With r2SCAN+rVV10, we obtain for a freestanding HfO₂ membrane with (010) faces and 6 cation layers, derived from the monoclinic P21/c polymorph (HF uptake: 2 per 26 Å² per face) (remark: not checked against measurements; sensitive to the arrangement of H) a magnitude of the difference between its faces' vacuum levels of 0.00 eV and a change in ionisation energy from the bare film (from the bulk band edge, mean of both faces) of -0.72 eV.

With LDA on r2SCAN+rVV10 geometries, we obtain for a free-standing (010) film of 6 cation layers cut from polar orthorhombic (Pca21) ZrO2 (polar axis c, with 1 H2O taken up on each face per 27 Å² cell) (remark: not checked against measurements; sensitive to the arrangement of H) a magnitude of the difference between its faces' vacuum levels of 0.00 eV.

With PBEsol on r2SCAN+rVV10 geometries, we obtain for a free-standing (100) film of 6 cation layers cut from monoclinic (P21/c) Hf0.5Zr0.5O2 (Hf and Zr in alternate planes, with 1 HCl taken up on each face per 27 Å² cell) (remark: not checked against measurements; sensitive to the arrangement of H) a magnitude of the difference between its faces' vacuum levels of 0.03 eV.